formula  case  method  remark  energy to desorb the etch product [eV]
bare MgO(100)  reaction MgCl2(PMe3)* + 2 H* (on O) → Mg vacancy holding 2 H + MgCl2(PMe3)(g) at a top Mg atom (originally bonded to 5 O), 1.41 nm² cell  HSE06-D3(BJ)//r²SCAN+rVV10  not checked against measurements; a state may be metastable  3.72
CuCl$_{2}$ (001) surface  reaction Cu(CH3)* + Cl* → Cu vacancy + CuCl(CH3)(g) at a top Cu atom (originally bonded to 4 Cl), surface area of 1.67 nm² per cell  r²SCAN+rVV10  not checked against measurements; a lower magnetic state may exist; a state may be metastable; an electron also moves, which the equation doesn't show; its electronic state is in doubt  3.29
ScF$_{3}$(100) (5-fold-coordinated site)  reaction Sc(OCH3)2* + F* → Sc vacancy + ScF(OCH3)2(g) at a top Sc atom (originally bonded to 5 F), surface area of 1.62 nm² per cell  ωB97M-V//r²SCAN+rVV10  not checked against measurements; the vacancy's form may be peculiar to r2SCAN+rVV10  5.64
fluorinated (110) surface of rutile SnO$_{2}$ bearing 9.3 F atoms per nm²  reaction Sn(HCOO)2* + 2 F* → Sn vacancy + SnF2(HCOO)2(g) at a top Sn atom (originally bonded to 5 O and 1 F), surface area of 1.29 nm² per cell  RPBE//r²SCAN+rVV10  not checked against measurements; a state may be metastable; sensitive to the slab's thickness  0.50
YF$_{3}$ (010) surface  reaction Y* + 3 F* → Y vacancy + YF3(g) at a top Y atom (originally bonded to 8 F), surface area of 1.66 nm² per cell  HSE06-D3(BJ)//r²SCAN+rVV10  not checked against measurements  5.97
β-ZrF$_{4}$(100) with one added ZrF$_{4}$ unit  reaction Zr(Me2amd)3* + F* → ZrF(Me2amd)3(g) (Me2amd = N,N'-dimethylacetamidinate) at the added Zr atom (originally bonded to 6 F), surface area of 1.54 nm² per cell  RPBE//r²SCAN+rVV10  not checked against measurements; a state may be metastable  0.05
fluorinated bixbyite In$_{2}$O$_{3}$(111), F areal density 3.4 × 10¹⁴ cm⁻²  reaction In(py)* + 3 F* → In vacancy + InF3(py)(g) (py = pyridine) at a top In atom (originally bonded to 3 O and 3 F), surface area of 1.78 nm² per cell  r²SCAN+rVV10  not checked against measurements; a state may be metastable  5.72
fluorinated wurtzite ZnO(10-10), with 11.9 F per nm²  reaction Zn(THF)2* + 2 F* → Zn vacancy + ZnF2(THF)2(g) at a top Zn atom (originally bonded to 4 F and 1 O), 1.34 nm² cell  HSE06-D3(BJ)//r²SCAN+rVV10  not checked against measurements; the surface is metastable, as it has a lower form  3.02
pristine anatase TiO$_{2}$(101)  reaction Ti(acac)4* + 4 H* (on O) → Ti vacancy holding 4 H + Ti(acac)4(g) at a top Ti atom (originally bonded to 5 O), surface area of 1.55 nm² per cell  ωB97M-V//r²SCAN+rVV10  not checked against measurements; crowded by its periodic images  3.63
α-AlF3(01-12) at its fivefold site  reaction AlI3* → Al vacancy + AlI3(g) at a top Al atom (originally bonded to 5 F), 1.92 nm² cell  rev-vdW-DF2//r²SCAN+rVV10  not checked against measurements; a state may be metastable  2.15
NiCl$_{2}$ (10$\bar{1}$4) surface  reaction NiH* + Cl* → Ni vacancy + NiHCl(g) at a top Ni atom (originally bonded to 5 Cl), surface area of 1.44 nm² per cell  RPBE//r²SCAN+rVV10  not checked against measurements; a state may be metastable  1.72
LaF3(0001)  reaction La(NH3)* + 3 F* → La vacancy + LaF3(NH3)(g) at a top La atom (originally bonded to 9 F), 1.33 nm² cell  HSE06-D3(BJ)//r²SCAN+rVV10  not checked against measurements  5.83
F-covered amorphous Al$_{2}$O$_{3}$ (7.2 F atoms/nm²)  reaction Al(TMEDA)* + 3 F* → Al vacancy + AlF3(TMEDA)(g) (TMEDA = tetramethylethylenediamine) at a top Al atom (originally bonded to 2 O and 2 F), surface area of 1.11 nm² per cell  HSE06-D3(BJ)//r²SCAN+rVV10  not checked against measurements; one patch of a glass that a learned potential made; the surface is metastable, as it has a lower form  3.11
LaCl$_{3}$ (10$\bar{1}$0) surface  reaction La(NH3)* + 3 Cl* → La vacancy + LaCl3(NH3)(g) at a top La atom (originally bonded to 8 Cl), surface area of 1.96 nm² per cell  HSE06-D3(BJ)//r²SCAN+rVV10  not checked against measurements  5.05
InF$_{3}$ (01$\bar{1}$2) surface  reaction In(NMe2)3* → In vacancy + In(NMe2)3(g) at a top In atom (originally bonded to 6 F), surface area of 1.17 nm² per cell  ωB97M-V//r²SCAN+rVV10  not checked against measurements; a state may be metastable  4.72
m-HfO$_{2}$($\bar{1}$11) fluorinated to 18.3 F per nm²  reaction Hf(dmae)2* + 2 F* → Hf vacancy + HfF2(dmae)2(g) (dmae = 2-dimethylaminoethoxide) at a top Hf atom (originally bonded to already come out onto the surface, 6.3 Å from its site, and has 6 F), reconstructed surface, 1.31 nm² cell  RPBE//r²SCAN+rVV10  not checked against measurements; includes a rearrangement of the surface; the last uptake includes an O atom's return to its site; the surface has many rebuilt forms, and lower ones may exist; the surface is metastable, as it has a lower form  0.54